PBE run on Ni3Sn2Sb2 in C2/m, +1% uniaxial strain along [001] finished: lattice parameter along the a axis = 12.31 Å, lattice parameter b = 4.077 Å, c lattice constant = 5.357 Å, ρ = 8.321 g cm⁻³, average nearest-neighbor distance = 2.596 Å, d_min(Sb–first shell) = 2.543 Å